Calculated properties

Q: What does HSE06 give for orthorhombic Zr₂NbSb in Ama2, no. 40?
A: The calculated energy gap is 0.00 eV.

Q: What does LDA give for tetragonal TiCrN₂ in P4/mmm, no. 123?
A: The calculated energy gap is 0.00 eV.

Measurements on CdSiP2 (chalcopyrite, I-42d) find a band gap of 2.21 eV (300 K, pseudodirect, undoped).
Q: What does HSE06 give for CdSiP2 in I-42d (+2% biaxial strain in the (100) plane)?
A: The calculated energy gap is 2.15 eV.

Task: estimate the WC result for tetragonal ordered PbS₀.₂Se₀.₆Te₀.₂ in I4mm, no. 107 (uniaxial strain ∥ [001]: -2.25%, transverse dimensions constant).
Answer: calculated energy gap 0.19 eV

Task: estimate the evGW0@r2SCAN result for orthorhombic calcium zirconium oxide in Cmcm, no. 63.
Answer: calculated energy gap 5.13 eV

Q: What does LDA give for cubic ZrRuNiAl in F4̄3m, no. 216?
A: The calculated energy gap is 0.00 eV.

Task: estimate the SOGGA11 result for delta′-dititanium nitride (-1% equibiaxial strain in (100)).
Answer: calculated energy gap 0.00 eV

Q: What does HSE06 give for trigonal LuCuS₂ in P3m1, no. 156?
A: The calculated energy gap is 2.54 eV.